r2SCAN meta-GGA run on CaMg8Cu4 (C2/m), neutral H interstitial, 26-atom cell finished: density of states within about 0.4 eV of the Fermi energy = 0.383 states/eV per atom
r2SCAN meta-GGA run on Mg2Cd3Se2Te3 (I-4m2), Bi substituting for Mg, 1 in 6 finished: a = 4.505 Å, c = 32.21 Å, mean distance between the dopant and its 4 nearest neighbours = 3.121 Å, ΔV/V (per-atom volumes) = 2.195 %
r2SCAN+SOC run on TaN (I41md), (110) facet, slab thickness = 5.1 Å (remark: doubtful: it includes the strain energy of another functional's geometry) finished: surface energy per unit area = 3.17 J/m2
HSE06 hybrid DFT run on PtCoLa2Ge4 (Amm2), (010) facet, slab thickness = 10.7 Å finished: theoretical band-gap energy = 0.00 eV